Calculated properties

We ran DFT (r2SCAN) on IrTa (I41/amd) and found that its energy of formation is -0.57 eV per atom. When In6Rh (P4/mmm) is calculated with DFT (r2SCAN), the energy of formation is -0.14 eV per atom.